## hydroxylated wurtzite ZnO(0001), with 5.6 bridging OH per nm², ordered monolayer of the aminosilane C22H49NSi (O-H* + R-SiMe2(NMe2) → O-SiMe2R* + HNMe2, R = octadecyl), Γ = 2.22 molecules nm⁻², 2/cell
rev-vdW-DF2 results
remark: the polar slab has an unscreened field
count of tail torsion angles in the gauche state: 0 per cell
mean number of surface anchoring bonds: 1 per molecule
mean molecule–substrate silicon–oxygen bond distance: 1.65 angstrom